First-principles data

At the PBEsol level, Al2Rh3Fe [P4/mmm] (-2.4% (001) biaxial strain) shows an εzz (z normal to the (001) plane) of 2.987 %.

At the r2SCAN level, Rh4Cr3 [I4/mmm] (-1.5% (001) biaxial strain) shows an εzz (z normal to the (001) plane) of 1.473 %.

At the HSE06 level, Hg2Zn5S7 [I-4m2] (-3% biaxial strain in the (001) plane) shows an εzz (z normal to the (001) plane) of 3.612 %.

According to HSE06, KAlSe2 [I4/mcm] (+1.2% biaxial strain in the (001) plane) has an εzz (z normal to the (001) plane) of -0.204 %.

At the PBEsol level, ScU3Cu8Si8 [I4mm] (+3% biaxial strain in the (001) plane) shows an εzz (z normal to the (001) plane) of -3.681 %.

According to r2SCAN, Pd3Ag2 [P4/mmm] (+2% biaxial strain in the (001) plane) has an εzz (z normal to the (001) plane) of -3.024 %.

According to PBEsol, PtU [Cmcm] (+3.6% (001) biaxial strain) has an εzz (z normal to the (001) plane) of -5.333 %.

At the PBEsol level, MnPt3Ni4 [P4/mmm] (+1% biaxial strain in the (001) plane) (remark: not the ground state) shows an εzz (z normal to the (001) plane) of -1.618 %.

At the PBEsol level, In2Co2Ir2ZrHf [P-4m2] (-0.8% (001) biaxial strain) shows an εzz (z normal to the (001) plane) of 1.043 %.

At the PBEsol level, Al5IrFe4 [P4/mmm] (-0.8% (001) biaxial strain) shows an εzz (z normal to the (001) plane) of 0.774 %.

According to HSE06, Zn4Li10O9 [P4_2/nmc] (+1% (001) biaxial strain) has an εzz (z normal to the (001) plane) of -0.749 %.

According to HSE06, AgCuAl2S4 [I-42m] (+1.5% biaxial strain in the (001) plane) has an εzz (z normal to the (001) plane) of -1.833 %.

At the r2SCAN level, GeSiO4 [P-421m] (+0.8% biaxial strain in the (001) plane) shows an εzz (z normal to the (001) plane) of -0.434 %.

According to r2SCAN, La5As4Sb [I4/mmm] (+0.75% (001) biaxial strain) has an εzz (z normal to the (001) plane) of -0.229 %.

According to r2SCAN, Cu4Ag3 [I4/mmm] (-3% (001) biaxial strain) has an εzz (z normal to the (001) plane) of 5.754 %.